DFT results

HSE06 (partly with r2SCAN force constants) + T-matrix predicts that interstitial O in 3C-SiC (F-43m) (neutral) (remark: not checked against measurements; from a small supercell, whose images affect the defect strongly; rough, as an atom is too loosely held to be harmonic) has a ν_res for phonon scattering of 1.0 THz.